First-principles data

* rearranged form of bare monoclinic HfO2(001), after adsorbing 5.7 HBr per nm², removal of one surface atom as HfBr4(g), 1.05 nm² cell: RPBE//r2SCAN+rVV10 (remark: not checked against measurements; a rebuilt layer, which a real surface needn't reach; an upper bound) removal energy at the easiest site found, with any ligands taken from the surface 1.02 eV
* low-density a-InGaZnO4 (ρ = 5.24 g/cm³), In atom (neighbours O at 2.10, 2.11, 2.12, 2.14 and 2.17 Å; nearest metal Ga at 3.13 Å; 4.79 Å from the defect) at an O vacancy (charge +1; the missing O was bonded to 2 Ga and 2 Zn; nearest metals Ga at 1.7 Å, Zn at 2.1 Å, Zn at 2.3 Å, Ga at 2.6 Å and Zn at 3.5 Å): LAK on r2SCAN geometries (remark: a learned potential made the glass; the structure isn't a minimum in HSE06; this form is never the stable one in HSE06) site-projected s spin magnetisation (PAW sphere) 0.005 electrons, spin-up minus spin-down p occupancy of the atom's PAW sphere 0.003 electrons, local d spin magnetization in the PAW sphere 0.001 electrons
* CH3C(CH2)O* on Mo(110): rev-vdW-DF2 nearest surface Mo distance from adsorbate C 2.30 Å, nearest surface Mo distance from adsorbate H 2.12 Å, nearest surface Mo distance from adsorbate O 2.13 Å, maximum C-H bond length within the adsorbate 1.14 Å, maximum C-C bond length within the adsorbate 1.51 Å, C–O bond distance in the adsorbate 1.39 Å
* Ru(0001), with a quarter layer of O in hcp hollows (2×2), surface Ru atom (bonded to 9 Ru, and to C of the adsorbate; 1.2 Å below the adsorbate-free surface's top heavy atom) beside intact adsorbed (2,4-dimethylpentadienyl)(ethylcyclopentadienyl)ruthenium, coverage 0.99 per nm²: RPBE ΔSCF on r2SCAN+rVV10 geometries (remark: its lab check passed, but had no case like this) binding energy of the Ru 3d5/2 photoemission line (zero at the Fermi level, calibrated using one measured line) 279.62 eV, Ru 3d5/2 core-level shift with respect to the substrate line -0.38 eV